First-principles data

compound & space group & case & theory & remark & average first-shell bond length around the In site [Å] \\
\hline
In3NAsSb & P3m1, no. 156 & - & DFT-PBEsol & doubtful: the result may have an error that comes from the set-up or the analysis & 2.565 \\
InVAs2I2 & Cm & - & PBE+D3(BJ) & - & 2.637 \\
In4Te3 & R-3m & - & DFT-PBEsol & doubtful: the result may have an error that comes from the set-up or the analysis & 3.084 \\
ordered In2S1.5Te1.5 & C2/m, no. 12 & - & r2SCAN+rVV10 & - & 2.757 \\
Au2Ni3In2 & Cm & - & DFT-PBE & - & 2.708 \\
Sb2In2Se3Te3 & Pm & - & PBE+D3(BJ) & - & 2.804 \\
In4Al4NP7 & Cm, no. 8 & using the Ga4Al4NP7 cell parameters & DFT-PBE & doubtful: the result may have an error that comes from the set-up or the analysis & 2.396 \\
InB3N2P2 & Cm, no. 8 & - & r2SCAN+D3(BJ) & - & 2.151 \\